Simulation summary

Crystal; Symmetry; System; Theory; Remark; Result
In4Sn4Bi3Sb; P3m1; -; MACE-MPA-0 (machine-learned potential); -; "elastic constant C11 32.88 GPa; elastic constant C12 35.56 GPa; elastic constant C13 26.99 GPa; elastic constant C33 33.72 GPa; elastic constant C44 -3.56 GPa; highest zone-centre vibration of the computed cell 107.8 cm⁻¹"
TiNb2As; P1; neutral antisite Nb on the As sublattice, 32-atom supercell; optB88-vdW; -; density of states within about 0.4 eV of the Fermi level 0.889 states/eV per atom
Sc5GeS5; -; (100)-oriented slab, around 11 Å in thickness, indices relative to the ordered structure's axes; r2SCAN-L; -; density of states within about 0.2 eV of the Fermi level 0.390 states/eV per atom
TaRu3B; Pm-3m; -; SG4; -; density of states within about 0.4 eV of the Fermi level 0.307 states/eV per atom
PdAg3; P63/mmc; (0001) slab, 11.6 Å thick film; r2SCAN-L; doubtful: it includes the strain energy of another functional's geometry; surface energy 0.92 J/m2
Zr4SnPN2; P-6m2; (11-20) slab, 8.3 Å thick film; HSE06; -; density of states within about 0.2 eV of the Fermi level 0.417 states/eV per atom
LaTi2Ga4; I4/mmm; (100) surface, 3.4 Å film; HSE06; -; work function 4.44 eV
Nb2Ni2GeSi; Pmc21; (010) surface, 7.1 Å film; PBEsol; -; work function 4.26 eV